Calculated properties

a free-standing (111) film of 2 cation layers cut from monoclinic (P21/c) Hf0.5Zr0.5O2, Hf and Zr in alternate planes, with 4 × (O replaced by 2 F) on each face per 49 Å² cell by r²SCAN+rVV10 (remark: not checked against measurements; it may have no barrier to the lower form; only metastable) → mean bond length of F bound to 1 cation (at the face with the lower vacuum level) 1.91 Å, mean Bader charge of F bound to 1 cation (at the face with the lower vacuum level) -0.67 e, average M–F_2c bond length at the lower-vacuum-level surface 2.10 Å, average QTAIM atomic charge of F coordinated to 2 cations at the surface with the lower vacuum level -0.74 e, average M–F_3c bond length at the lower-vacuum-level surface 2.20 Å, average QTAIM atomic charge of F coordinated to 3 cations at the surface with the lower vacuum level -0.77 e
a free-standing (100) film of 6 cation layers cut from non-polar orthorhombic (Pbcn) HfO2, indexed on a 4.9 × 5.7 × 5.2 Å cell, with 1 HF taken up on each face per 30 Å² cell by r²SCAN+rVV10 (remark: not checked against measurements) → average bond length d of surface F atoms with 1 cation neighbor 1.96 Å, ⟨q_Bader⟩ for surface F coordinated by 1 cation -0.75 e, average metal–oxygen bond distance for surface O bonded to 2 cations 1.95 Å, average Bader charge of surface O_2c -1.20 e, average metal–oxygen bond distance for surface O bonded to 3 cations 2.07 Å, average Bader charge of surface O_3c -1.29 e
free-standing ZrO2 slab (parent phase: tetragonal P42/nmc, orientation: (100), cation layers: 8), indexed with a = 3.6 Å, b = 3.6 Å, c = 5.2 Å, coverage of 3 HF per 37 Å² on each surface by r²SCAN+rVV10 (remark: not checked against measurements; it may have no barrier to the lower form; sensitive to the arrangement of H; only metastable) → mean bond length of F bound to 1 cation (at the face with the higher vacuum level) 1.96 Å, mean Bader charge of F bound to 1 cation (at the face with the higher vacuum level) -0.73 e, avg. F bond length (F CN = 2, higher-E_vac side) 2.19 Å, average Bader charge of F bonded to 2 cations at the surface with the higher vacuum level -0.79 e, avg. O bond length (O CN = 3, higher-E_vac side) 2.10 Å, average Bader charge of O bonded to 3 cations at the surface with the higher vacuum level -1.30 e